Calculations on the (11-20) facet of SnSi2Ge3 [P3m1] (hydrogen-terminated film, 6.1 Å thick) with GGA-PBE yield an E_vac − E_VBM of 4.7 eV.

Calculations on the (010) facet of Hf2V2CN3 [C2/m] (4.6 Å slab) with PET-MAD-S 1.6 (machine-learned potential) yield a surface energy γ of 3.0 J m⁻².